## CaYLi2Ga2 (P-3m1)
LDA results
calculated band-gap energy: 0.0 eV

## monoclinic Ru6Cu2IrCo6 (Cm), uniaxial [001] strain of +1.6%
PBEsol results
remark: not the ground state
V/N: 12 Å^3/atom

## rhombohedral ordered Mg0.4Cd0.4Zn0.2Te (R3m)
SCAN+rVV10 results
density of states within about 0.2 eV of the Fermi energy: 0.311 states/eV per atom

## rhombohedral TiW2Mo4Al (R3m), ordering with R3m symmetry, 75% of pairs unlike
EAM (force field) results
V/N: 16 Å^3/atom